First-principles data

| compound | symmetry | system | theory | result |
|---|---|---|---|---|
| orthorhombic HfSnSiGeO8 | #44 | Sb_Sn center, substitution level 1/4 | DFT (PBEsol) | a 6.432 Å; cell length b 6.527 Å; c-axis length 6.017 Å; average distance from the dopant site to its 6 nearest neighbors 2.076 Å; volumetric strain based on volume per atom 0.830 % |
| Cu (copper) | - | (111)-oriented slab, roughly 10 angstroms thick | DFT (PBEsol) | a 2.530 Å; average distance from each atom to its closest neighbor 2.519 Å; out-of-plane distance between the outermost atoms 8.217 Å |